{"formula": "HNMe2 adsorbed on hydroxylated monoclinic ZrO2(-111), with 4.5 bridging OH per nm²", "case": "coverage 0.75 per nm², intact", "xc": "RPA@PBEsol//r²SCAN+rVV10", "remark": "not checked against measurements", "ΔE_ads (negative means binding) [eV]": -1.25}
{"formula": "atomic F adsorbed on bare tetragonal SrTiO3(001), SrO-ended", "case": "coverage 0.83 per nm²", "xc": "r²SCAN+rVV10", "remark": "not checked against measurements; the real surface's reconstruction is left out", "ΔE_ads (negative means binding) [eV]": -3.26, "adsorption energy referenced to half a gas-phase F2 molecule [eV]": -2.39}
{"formula": "GaMe3 adsorbed on hydroxylated anatase TiO2(001), with 4.7 terminal OH per nm²", "case": "coverage 0.78 per nm², intact", "xc": "r²SCAN+rVV10", "remark": "not checked against measurements; the real surface's reconstruction is left out", "ΔE_ads (negative means binding) [eV]": -0.94}
{"formula": "adsorbed MoO2Cl2 on Si(111):CH3 with every surface Si site bearing one CH3", "case": "coverage 0.87 per nm², intact", "xc": "r²SCAN+rVV10", "remark": "not checked against measurements; the gap nearly closes, so it's sensitive to the cell and method", "ΔE_ads (negative means binding) [eV]": -0.37}
{"formula": "Ta(OMe)5 adsorbed on hydroxylated α-Al2O3(0001), with 15.3 bridging OH per nm²", "case": "coverage 0.73 per nm², intact", "xc": "ωB97M-V//r²SCAN+rVV10", "remark": "not checked against measurements; counts from the monomer, though the vapour can be largely dimers", "ΔE_ads (negative means binding) [eV]": -1.88}
{"formula": "H2S(ads) on Si0.5Ge0.5(100)-(2×1)-H, with two H per dimer, one on each atom", "case": "coverage 0.82 per nm², intact", "xc": "rev-vdW-DF2//r²SCAN+rVV10", "remark": "not checked against measurements; one random arrangement of the alloy", "ΔE_ads (negative means binding) [eV]": -0.21}
{"formula": "C6H6 adsorbed on the Mo(110) surface", "xc": "rev-vdW-DF2", "remark": "this method missed its lab check", "binding energy to the surface (negative if bound) [eV]": -2.52, "formation energy referenced to gas-phase CH4 and H2 [eV]": 3.85}
{"formula": "adsorption structure of SiH4 on bare, non-hydroxylated β-Ga2O3(010)", "case": "coverage 0.73 per nm², intact", "xc": "RPA@PBEsol//r²SCAN+rVV10", "remark": "not checked against measurements; partly dissociated, with a bond stretched by over 18%; the surface is metastable, as it has a lower form; at best metastable, as a reacted form is lower in r2SCAN+rVV10", "ΔE_ads (negative means binding) [eV]": -1.07}
{"formula": "adsorption structure of HfI4 on bare, non-hydroxylated β-Mo2N(001)", "case": "coverage 0.69 per nm², intact", "xc": "r²SCAN+rVV10", "remark": "this method missed its lab check; the surface is metastable, as it has a lower form", "ΔE_ads (negative means binding) [eV]": -5.09}
{"formula": "HCOOH adsorbed on α-cristobalite SiO2(101) with 4.9 F per nm²", "case": "coverage 0.61 per nm², intact", "xc": "rev-vdW-DF2//r²SCAN+rVV10", "remark": "not checked against measurements", "ΔE_ads (negative means binding) [eV]": -0.37}
{"formula": "AlCl2I adsorbed on the (110) facet of Al3Ta with Al as the terminating layer", "xc": "RPBE//rev-vdW-DF2", "remark": "the same calculation in rev-vdW-DF2 missed its lab check", "binding energy to the surface (negative if bound) [eV]": -1.49, "reaction energy to form it from solid aluminum and gaseous HCl, HI and H2 [eV]": -4.30}
{"formula": "SiCl2(CH3)2 adsorbed on the W(110) surface", "xc": "rev-vdW-DF2", "remark": "this method missed its lab check", "binding energy to the surface (negative if bound) [eV]": -0.69, "formation energy referenced to gas-phase CH4, SiH4, HCl and H2 [eV]": -2.13}